DFT results

HSE06 on r2SCAN geometries gives an O atom (bonded to 2 In and 1 Ga at 1.89 to 2.16 Å) in a-InGaZnO4 at a low density of 5.53 g/cm³ (pristine, quenched model 6) (remark: such values missed their lab check; a learned potential made the glass) a C_Q(¹⁷O) of 5.19 MHz.